DFT results

MgHf in No. 164
functional: r²SCAN
states at the Fermi level: 0.54 per eV per atom

PdAu7 in Fm-3m
functional: r²SCAN
states at the Fermi level: 0.28 per eV per atom

Ca₂Ni₄Ga₃Si in No. 115
functional: r²SCAN
states at the Fermi level: 0.54 per eV per atom

UMo6S8 in R-3
functional: r²SCAN
states at the Fermi level: 0.42 per eV per atom

Y₆CrSb₂ in No. 189
functional: r2SCAN+rVV10
states at the Fermi level: 0.52 per eV per atom

FeCo₂AuN in No. 123
functional: r²SCAN
states at the Fermi level: 0.56 per eV per atom

ordered NiIn₀.₅Ga₀.₅ in No. 194
functional: r²SCAN
states at the Fermi level: 0.43 per eV per atom

Ba₂Pd₄In₃Sn in No. 115
functional: r²SCAN
states at the Fermi level: 0.51 per eV per atom

Y₂Sc in No. 139
functional: r²SCAN
states at the Fermi level: 1.06 per eV per atom

LaPd₈Al₄ in No. 139
functional: r²SCAN
states at the Fermi level: 0.44 per eV per atom

Ag₂PbCl₆ in No. 15
functional: r2SCAN+rVV10
states at the Fermi level: 0.14 per eV per atom

ScCu8In3 in R3m
functional: r²SCAN
states at the Fermi level: 0.18 per eV per atom

La₂AgAl₃Ge₄ in No. 115
functional: r²SCAN
states at the Fermi level: 0.31 per eV per atom

TiWB in Cmcm
functional: r²SCAN
states at the Fermi level: 0.45 per eV per atom

Zr₂AgIn₅ in No. 55
functional: r²SCAN
states at the Fermi level: 0.29 per eV per atom

YAgZn₁₀ in No. 47
functional: r²SCAN
states at the Fermi level: 0.28 per eV per atom

Nb₃BP in No. 63
functional: r²SCAN
states at the Fermi level: 0.46 per eV per atom

La₃GeBi in No. 63
functional: r2SCAN+rVV10
states at the Fermi level: 0.66 per eV per atom

Y₈GeP₃Te₃ in No. 166
functional: r2SCAN+rVV10
states at the Fermi level: 0.42 per eV per atom

ordered NiGa₀.₅Al₁.₅ in No. 115
functional: r²SCAN
states at the Fermi level: 0.41 per eV per atom

Eu₅Bi₃ in No. 193
functional: r2SCAN+rVV10
states at the Fermi level: 0.28 per eV per atom

Zr3Al in Pm-3n
functional: r²SCAN
states at the Fermi level: 0.92 per eV per atom

PuOs3B2 in P6/mmm
functional: r²SCAN
states at the Fermi level: 0.62 per eV per atom

SrAuZn in C2/m
functional: r²SCAN
states at the Fermi level: 0.50 per eV per atom